Computed values

Calculations on an Ag-for-Ti substitution in tetragonal TiSrO3 (charge -2, spin 1/2, about Ci symmetry, nucleus: Sr with 12 O at 2.54 to 3.13 Å, 3.41 Å from the atom with the most spin, mean of 4 alike) with DFT-HSE06 (remark: some of the distortion may be the host's own; the isotropic part lacks core polarization) yield a strontium-87 hyperfine tensor eigenvalue closest to zero of 0.47 MHz, an intermediate-magnitude principal value of the ⁸⁷Sr hyperfine tensor of 0.54 MHz and a ⁸⁷Sr principal hyperfine coupling constant of largest magnitude of 0.55 MHz.